DFT results

With r2SCAN on HSE06 geometries, we obtain for Fe_i in wurtzite GaN (charge +1, spin 3/2, about C3v symmetry, nucleus: Ga with 4 N at 1.94 to 1.95 Å, 4.04 Å from the atom with the most spin, mean of 3 alike) (remark: the isotropic part lacks core polarization; in a test radical the isotropic part was over 25% off the all-electron value) an isotropic hf interaction constant a of ⁶⁹Ga of 38.0 MHz and an anisotropic part (A∥ − a_iso)/2 of the ⁶⁹Ga hyperfine interaction of 1.71 MHz.
Calculations on Ni_B in c-BN (minimum-energy configuration at every charge state) with hybrid DFT (HSE06) (remark: not checked against measurements) yield an Ω_rel at q = 0 of 8.5 Å³, a biaxial strain coefficient of the formation energy, (001) plane, tensile strain positive, charge state q = 0 of -336 meV/% and a strain coefficient of the formation energy for uniaxial stress along [110], tension positive, charge state q = 0 of -169 meV/%.
Calculations on a free-standing (100) film of 8 cation layers cut from body-centred tetragonal (P42/mnm) AlN (indexing cell: 5.3 × 5.3 × 3.1 Å, adsorbates: none) with r2SCAN+rVV10 (remark: not checked against measurements) yield an effective CN in cation plane 1, numbered from the surface inward and averaged over both faces of 3.4, an effective CN in cation plane 2, numbered from the surface inward and averaged over both faces of 3.9, an effective CN in cation plane 3, numbered from the surface inward and averaged over both faces of 4.0 and an effective CN in cation plane 4, numbered from the surface inward and averaged over both faces of 4.0.
Calculations on the aqueous cleavage of the Si-O bond of SiF2-O in the ring SiF2O(SiH2O) (a cluster model of strained SiO2) by HF (3 further explicit waters, etchant at 1 mol/L, associative path) with r2SCAN-D4/SMD//B3LYP-D4 (remark: this method missed its lab check; the change with temperature is unreliable; rough, as its top isn't a saddle) yield a log₁₀(k_TST/s⁻¹) per bond (80 °C, [etchant] = 1 M) of 7.1.